crystal	symmetry	case	theory	remark	result
amorphous In-Ga mixed oxide with a molar In-to-Ga ratio of 1:1	-	O atom (bonded to 2 In and 1 Ga; to 3 In and 1 Ga without the defect; 2.84 Å from the defect) at an O vacancy (charge +2; the missing O was bonded to 1 In and 2 Ga; nearest metals In at 2.1 Å, Ga at 2.2 Å, Ga at 2.3 Å, Ga at 2.7 Å and Ga at 3.2 Å)	LAK on r²SCAN geometries	such values missed their lab check; a learned potential made the glass; includes a lasting rearrangement of the glass	¹⁷O quadrupole coupling constant (C_Q) 3.55 MHz
quartz (silicon dioxide)	P3_221	defect pair of a Mg dopant on a Si site and an interstitial F atom (Mg_Si–F_i), charge -2, spin 1/2, about C1 symmetry, nucleus: Si with 4 O at 1.59 to 1.62 Å, 3.25 Å from the atom with the most spin	HSE06	the isotropic part lacks core polarization	isotropic HFCC of ²⁹Si 2.98 MHz; axial component b of the ²⁹Si hyperfine tensor (A∥ = a + 2b) -0.38 MHz
wurtzite-type AlN with zinc substituted on 16.7% and zirconium on 16.7% of the cation sites	-	(0001) thin film under +1% biaxial strain, one quasirandom Al32Zn8Zr8N48 supercell, monodomain state	PBEsol	not checked against measurements	piezoelectric modulus e33 2.54 C/m²; piezoelectric modulus e31 -0.66 C/m²; piezoelectric modulus e15 -0.27 C/m²; piezoelectric stress constant e31,f of a clamped thin film -2.03 C/m²
oxygen vacancy in 2:1:2 amorphous In-Ga-Zn oxide (In:Ga:Zn cation ratio)	-	E_F at the CBM, referenced to ½O2	HSE06	a learned potential made the glass; not checked against measurements	standard deviation of the defect formation energy across sites (q = +2) 0.66 eV
dipolar dissociation (DD) channel e⁻ + AlH(OSiH3) → H⁻ + [Al(OSiH3)]⁺ + e⁻ (gas phase)	-	-	B2GP-PLYP-D3(BJ)//ωB97X-D3(BJ)	not checked against measurements	thermodynamic energy threshold E_thr at 0 K 9.68 eV
dissociation of adsorbed CH2CH2OH into adsorbed CH2CHOH and H on Mo(110)	-	-	optB88-vdW//rev-vdW-DF2	not checked against measurements	reaction energy relative to isolated adsorbed species, without coadsorbate interactions -0.41 eV
O vacancy with 2 La in place of Hf and Zr beside it near the interface of orthorhombic Hf0.5Zr0.5O2(100) on amorphous SiO2	-	0.3 Å from interface 1, on the orthorhombic Hf0.5Zr0.5O2 side	HISS	one site in one model; a metastable level in HSE06; the same calculation in HSE06 missed its lab check	(0/-1) charge transition level above the VBM of orthorhombic Hf0.5Zr0.5O2 5.74 eV; (-1/-2) charge transition level above the VBM of orthorhombic Hf0.5Zr0.5O2 5.53 eV
Ru(0001), with a full layer of H in fcc hollows	-	O atom (in C2H5O; bonded to C, and to 3 Ru of the surface) of reacted MeCHO (turned into C2H5O (with H from the slab, on Ru)), coverage 0.99 per nm²	RPBE ΔSCF on r²SCAN+rVV10 geometries	not checked against measurements; other products may be lower	core-level O 1s binding-energy shift (relative to O bonded to C in gaseous MeCHO, after adding the adsorbate-free surface's work function) -2.25 eV
gas-phase dissociation GaHEt2⁻ → GaEt2⁻ + H	-	-	ωB97M-V//ωB97X-D3(BJ)	not checked against measurements; the ion is at best metastable	dissociation energy at 0 K 2.33 eV
polar orthorhombic (Pca21) HfO2 with Si on 3.12% of the cation sites	-	stress-free, one quasi-random Hf31SiO64 cell	LDA	not checked against measurements	a-axis lattice constant 5.190 Å; b-axis lattice parameter 4.962 Å; unit-cell parameter c 4.985 Å
HF adsorbed on Br-terminated Si(100)-(2×1) with one Br per dimer atom	-	adsorbed without dissociation, 0.85/nm²	HSE06-D3//r²SCAN+rVV10	not checked against measurements	electronic adsorption energy ΔE_ads, exothermic negative -0.12 eV
aqueous-phase scission of the germanium–silicon bond in Ge(SiH3)(OH)2-SiH3 (a molecular model for SiGe) by the HF2⁻ ion	-	1 further explicit water, etchant at 1 mol/L, associative path	ωB97M-V/C-PCM//B3LYP-D4	this method missed its lab check; with so few waters the separated reactants lie too high, so the etchant seems too reactive	G(reactant complex) − G(separated reactants) at 25 °C 12.3 kJ/mol; G_rel of the 1st TS (forming Ge–F bond, 25 °C, zero at separated reactants) 51.6 kJ/mol; relative Gibbs energy of intermediate 1 (adduct, 25 °C, separated reactants = 0) 29.5 kJ/mol; Gibbs free energy of the second intermediate (bond cleaved, new group on the central atom) relative to the separated reactants at 25 °C 113.4 kJ/mol; Gibbs free energy change at 25 °C from the separated reactants to the third transition state (3 H transfers) 123.2 kJ/mol; Gibbs free energy of the product complex relative to the separated reactants at 25 °C -33.6 kJ/mol
unsupported 5-cation-layer (111) slab cleaved from ferroelectric o-Hf0.5Zr0.5O2 (Pca21)	-	P_s along c, interleaved Hf and Zr atomic layers, double-sided H2O adsorption, 2 per side per 45 Å² cell	PBEsol on r²SCAN+rVV10 geometries	not checked against measurements; sensitive to the arrangement of H	ΔE_vac (P+ surface minus P− surface) -1.30 eV
gaseous PH2Cl	-	name: chlorophosphine	binary-encounter-Bethe (BEB) theory on Hartree-Fock orbitals with an ωB97M-V threshold	not checked against measurements	rate coefficient for ionization by electron impact (Maxwell–Boltzmann distribution, k_BT_e = 2 eV) 1.8e-16 m³/s; rate coefficient for ionization by electron impact (Maxwell–Boltzmann distribution, k_BT_e = 3 eV) 1.6e-15 m³/s; rate coefficient for ionization by electron impact (Maxwell–Boltzmann distribution, k_BT_e = 5 eV) 1.1e-14 m³/s; rate coefficient for ionization by electron impact (Maxwell–Boltzmann distribution, k_BT_e = 10 eV) 5.5e-14 m³/s
production of CN⁻ plus CHF2 by dissociative attachment of a free electron to vapor-phase CHF2CN	-	parent molecule: difluoroacetonitrile	ωB97M-V//ωB97X-D3(BJ)	not checked against measurements	thermodynamic energy threshold E_thr at 0 K 0.88 eV
CHCO* fragmentation step giving CH* + CO* on an W(110) slab	-	-	r²SCAN+rVV10//rev-vdW-DF2	not checked against measurements	reaction energy relative to isolated adsorbed species, without coadsorbate interactions -0.47 eV